clean anatase-TiO2(101) slab, surface Ti atom (bonded to 5 O, and to S of the adsorbate; 0.8 Å below the adsorbate-free surface's top heavy atom) beside intact adsorbed thiophene, surface concentration Γ = 0.86 nm⁻² by r2SCAN+rVV10 → minimum Ti–O bond length 1.81 Å, longest Ti–O bond 2.04 Å, d(Ti–S_ads) 2.88 Å